Computed values

IrPtNi₂GeSi₃ (Pm), 2 + 2 superlattice by PET-OMat-S (machine-learned potential) → ΔH_f -0.5 eV atom⁻¹
ordered Hf₁.₅Zr₁.₅CN (Pm), 1 + 1 superlattice by PET-OMat-S (machine-learned potential) → ΔH_f -1.2 eV atom⁻¹
In3GaTeSeS2 (P3m1), 2 + 2 superlattice by r2SCAN+D3(BJ) → ΔH_f -0.6 eV atom⁻¹
Ag₂InSn (P2/c), 2 + 2 superlattice by PET-OMat-S (machine-learned potential) → ΔH_f 0.0 eV atom⁻¹
Nb₄CN₂ (I4̄m2) by PET-OMat-S (machine-learned potential) → ΔH_f -0.8 eV atom⁻¹
TiNbCrN₃ (P3̄m1) by LDA → ΔH_f -1.4 eV atom⁻¹
HfTiN (Pmn2₁) by PET-MAD-S 1.6 (machine-learned potential) → ΔH_f -1.4 eV atom⁻¹
ordered TiTa₀.₅Nb₀.₅Mo₂ (P2/m), 1 + 1 superlattice by LDA (remark: doubtful: it includes the strain energy of another functional's geometry) → ΔH_f -0.1 eV atom⁻¹
ordered Zr₀.₅Ti₀.₅N (C2/m) by r2SCAN+rVV10 (remark: doubtful: it includes the strain energy of another functional's geometry) → ΔH_f -2.0 eV atom⁻¹
MnFeCo (I4mm) by PET-OMat-S (machine-learned potential) → ΔH_f 0.0 eV atom⁻¹
EuSrAg2As2 (P-3m1) by rSCAN (remark: doubtful: it includes the strain energy of another functional's geometry) → ΔH_f -0.9 eV atom⁻¹
YCu₂SiGe (I4mm) by r²SCAN (remark: doubtful: it includes the strain energy of another functional's geometry) → ΔH_f -0.6 eV atom⁻¹